Calculated properties

| Crystal | Symmetry | System | Theory | Remark | Result |
|---|---|---|---|---|---|
| In2AlN3 | Cmc21 | neutral In vacancy (site 2 of 2), 24-atom cell | PBE0 | - | total magnetic moment per cell 3 μB; largest atomic spin magnetic moment 0.558 μB |
| MnSbSe₂I | C2/m | neutral Mn antisite on the Sb site, supercell of 30 atoms | PBEsol | - | total magnetic moment per cell 34 μB; largest atomic spin magnetic moment 4.152 μB |
| VPO5 | C2/m | neutral V vacancy, 28-atom cell | PBEsol | - | total magnetic moment per cell 1 μB; largest atomic spin magnetic moment 0.211 μB |
| copper metavanadate | P-1 | neutral O vacancy (site 3 of 3), supercell of 36 atoms | PBEsol | doubtful | total magnetic moment per cell 2 μB |
| LaTa₃O₉ | C2/m | substitutional N on the O site (site 2 of 7), 1-in-18 replacement | r²SCAN | - | total magnetic moment per cell 1 μB; largest atomic spin magnetic moment 0.528 μB |
| Pb2HfTiO6 | P4mm | Al substituting for Pb, 1 in 8 | PBE | doubtful: the moment doesn't fit the electron count, so bands are partly filled on this k-mesh | total magnetic moment per cell 0.703 μB; largest atomic spin magnetic moment 0.107 μB |
| HfZrS₂Se₂ | P3m1 | substitutional As on the S site (next to 3 Hf), (0001)-oriented, in-plane biaxial strain of +2.4%, 1 of 8 sites doped | r²SCAN+D3(BJ)-ATM | doubtful | total magnetic moment per cell 0.312 μB; largest atomic spin magnetic moment 0.081 μB |
| ordered Sr₀.₅Ca₀.₅O | R-3m | substitutional As on the O site, 1-in-14 replacement | PBE+D3(BJ) | - | total magnetic moment per cell 1 μB; largest atomic spin magnetic moment 0.266 μB |